| Crystal | Space group | Method | Remark | Optical absorption edge at 1 μm⁻¹ (direct transitions only) [eV] | Calculated E_onset − E_g [eV] | Optical absorption edge at 10 μm⁻¹ (direct transitions only) [eV] | Direct absorption coefficient at 589 nm [per μm] | Theoretical maximum power conversion efficiency of a 0.5 μm thick solar cell from direct absorption [%] |
|---|---|---|---|---|---|---|---|---|
| LiUBr2Cl4 | C2 | r²SCAN+rVV10 shifted to the HSE06 gap | - | 3.33 | 0.39 | 3.61 | 0.00 | 2.5 |
| terbium chromite | Pnma | r²SCAN+U shifted to the HSE06 gap | 4f levels left out | 4.67 | 0.26 | 5.26 | 0.00 | 0.0 |
| barium hexafluorotitanate | R-3m | r²SCAN shifted to the HSE06 gap | - | 6.92 | 0.20 | 7.13 | 0.00 | 0.0 |
| KSbB2O6 | Cc | r²SCAN shifted to the HSE06 gap | - | 5.59 | 0.57 | 6.18 | 0.00 | 0.0 |
| CaS3O10 | P21/c | r²SCAN shifted to the HSE06 gap | - | 7.74 | 0.46 | 8.62 | 0.00 | 0.0 |
| AlRuF6 | R-3 | r²SCAN shifted to the HSE06 gap | - | 2.87 | 0.04 | 6.79 | 0.00 | 1.5 |
| LiTlPbCl6 | P-31c | r²SCAN+rVV10 shifted to the HSE06 gap | - | 2.88 | 0.09 | 3.03 | 0.00 | 5.7 |
| AgGaGeS4 | I-4 | r²SCAN shifted to the HSE06 gap | - | 3.29 | 0.21 | 3.56 | 0.00 | 2.2 |
| CaGe2VO7 | C2 | r²SCAN+U shifted to the HSE06 gap | - | 3.26 | 0.10 | 3.30 | 0.00 | 1.5 |
| Li3Sc2AlS6 | C2/m | r²SCAN shifted to the HSE06 gap | - | 3.38 | 0.74 | 3.56 | 0.00 | 1.5 |
| ZnScGaO4 | Imma | r²SCAN shifted to the HSE06 gap | - | 4.58 | 0.09 | 5.93 | 0.00 | 0.0 |
| NaCdBr3 | R-3 | r²SCAN+rVV10 shifted to the HSE06 gap | - | 4.35 | 0.16 | 4.99 | 0.00 | 0.0 |